Within PET-OMat-S (machine-learned potential), BeCu₂GeTe₃Se in P1 is found to have a v_t (polycrystal) of 2.173 km/s and a θ_D from the mean sound velocity of 247.6 K.
Fe₇Al₂ in P3̄m1 (P = 6 GPa) was studied in rev-vdW-DF2, where its magnetic moment equals 1.58 Bohr magnetons per atom.